Computed values

## IrNi7 (space group P4/mmm)
MGGAC results
net spin moment: 0.68 μ_B/atom

## IrMn (space group P4/mmm), +0.5% biaxial strain in the (001) plane
HISS results
net spin moment: 0.00 μ_B/atom

## Cu3FeNi3Pd (space group P4mm)
DFT (r2SCAN) results
net spin moment: 0.55 μ_B/atom

## lithium nitridoferrate(II) (Li4FeN2) (space group Immm)
hybrid DFT (HSE06) results
remark: doubtful: the run may have ended in a false, metastable or unconverged electronic or spin state
net spin moment: 0.45 μ_B/atom

## Mn2Co4SiGe (space group P4/mmm), +2% biaxial strain in the (001) plane, other dimensions held
DFT (PBEsol) results
net spin moment: 1.25 μ_B/atom

## Pt4NiAg (space group P4/mmm), spins ferromagnetic
AM05 results
net spin moment: 0.24 μ_B/atom

## U2Cu4Sb5 (space group I4/mmm)
r²SCAN+SOC results
net spin moment: 0.40 μ_B/atom

## MgMn8Ta3 (space group P3m1), on the lattice of Ta3Mn8Zn
GAM results
net spin moment: 0.55 μ_B/atom

## cubic B7BrMn3O13, spins parallel
DFT (PBEsol) results
net spin moment: 0.62 μ_B/atom

## BaMnO6Os (space group P312), -4.5% biaxial strain in the (0001) plane, other dimensions held
DFT (r2SCAN) results
net spin moment: 0.56 μ_B/atom

## STe7V2W2 (space group P3m1)
r²SCAN+D3(BJ) results
net spin moment: 0.17 μ_B/atom

## CaSe4V2 (space group C2/m)
DFT (r2SCAN) results
net spin moment: 0.57 μ_B/atom

## AmAs (space group R-3m)
DFT (LDA) results
remark: not the ground state
net spin moment: 0.00 μ_B/atom

## Br5Cs2IMo (space group I4mm)
OFR2 results
net spin moment: 0.22 μ_B/atom

## CoFe4Sn2 (space group R-3m)
DFT (PBEsol) results
net spin moment: 1.39 μ_B/atom

## Ag3Co4 (space group I4/mmm)
DFT (r2SCAN) results
remark: doubtful: it relaxed to a cell whose proportions differ from the given one's by over 8%
net spin moment: 1.09 μ_B/atom